crystal; symmetry; case; method; remark; surface energy [J/m²]
Fe3Ni5; R3m, rhombohedral; (11-20) facet, 4.9 Å thick; EAM (force field); -; 1.9
Ti2Nb2CN3; P4mm, tetragonal; (110) facet, 10.8 Å thick; GGA-PBEsol; -; 1.4
Sc2SeS; P6_3/mmc, hexagonal; (11-20) facet, 7.3 Å thick; SevenNet-l3i5 (machine-learned potential); -; 0.8
MgGa2SiN4; I-42m, tetragonal; (100) facet, 11.4 Å thick; HSE; doubtful: it includes the strain energy of another functional's geometry; 3.5